First-principles data

Compound & Space group & Case & Method & Remark & Result \\
\hline
hydroxyl-terminated bixbyite In$_2$O$_3$(111) with 3.4 bridging OH groups per square nanometer & - & band of the bend of OH bonded to three In (the higher in wavenumber of 2 such; 3 modes per cell), lateral cell size 1.8 nm² & r2SCAN+rVV10 & not checked against measurements & infrared intensity (per cell, field normal to the surface) 0.3 km/mol \\
the gas-phase reaction SiEt(OMe)3 → SiEt(OMe)2 + OMe & - & - & a collision-limit estimate on CCSD(T)//PBE0-D3(BJ) & not checked against measurements & log10 of an upper bound on the high-pressure rate constant in s⁻¹ (200 °C) -37.5; log10 of an upper bound on the high-pressure rate constant in s⁻¹ (300 °C) -27.6; log10 of an upper bound on the high-pressure rate constant in s⁻¹ (400 °C) -20.6 \\
the (11-27) twin boundary in WC-type TaN & - & - & r2SCAN & not checked against measurements & work of separation 4.18 J/m² \\
MgZn2-type Re$_2$Sc & - & r2SCAN lattice parameters and atomic positions & LAK + Boltzmann transport with a constant mean free path & not checked against measurements & transverse orbital magnetoresistance Δρ/ρ (averaged over three axes, with field times mean free path at 100 T nm) 1.5 %; transverse orbital magnetoresistance Δρ/ρ (averaged over three axes, with field times mean free path at 1000 T nm) 41 %; longitudinal orbital magnetoresistance Δρ/ρ (averaged over three axes, with field times mean free path at 100 T nm) 0.52 %; longitudinal orbital magnetoresistance Δρ/ρ (averaged over three axes, with field times mean free path at 1000 T nm) 9.7 % \\
N at the coincidence interface of Rh(111) with N-terminated wurtzite AlN(000-1) & - & most stable site, one solute atom per 0.75 nm², matched at 4:3 surface cells, rotated by 30°, AlN strained by -0.1% and -0.1% & r2SCAN & an idealized interface, with no sites tried inside the AlN & shortest N-Rh distance from the solute 1.90 Å; Bader charge of the N solute -0.77 e; Voronoi volume of the N solute 11.4 Å³ \\
fluorite-type CoSi2 & Fm-3m & Mo on Co's site next to a vacancy of Co, in the lowest form on its migration path & RPBE & not checked against measurements & relaxation volume 5.1 Å³ \\
molybdenum thermal ALD on the Mo(110) surface by alternating Mo(CH$_2$CHCH$_2$)$_4$ and HCOOH pulses & - & doses: 10 Pa for 2 s then 100 Pa for 10 s, with 5 s purges & a mean-field microkinetic model on RPBE//rev-vdW-DF2 (worse than guessing on published processes) & this model missed its lab check; the precursor already loosens a ligand as it lands; the model has no sink for the precursor's carbon, so any that stays limits growth; saturation is unsure, as dense layers rebuild the surface & lowest temperature of the ALD window (scanned from 50 to 400 °C) 375 °C \\
the aqueous cleavage of the B-O bond of [B(OH)F2-OSiH3]⁻ (a cluster model of borosilicate glass) by acid hydrolysis with H3O⁺ & - & 3 further explicit waters, etchant at 1 mol/L, dissociative path & ωB97M-V/SMD//B3LYP-D4 & this method missed its lab check; rough, as its top isn't a saddle & Gibbs energy barrier at 25 °C (largest rise from the reactants or any minimum reached first) 54.5 kJ/mol; log10 of the Eyring rate per bond in s⁻¹ (25 °C, 1 mol/L of etchant) 3.2; log10 of the second-order Eyring rate constant per bond in L mol⁻¹ s⁻¹ (25 °C, dilute limit) 3.2 \\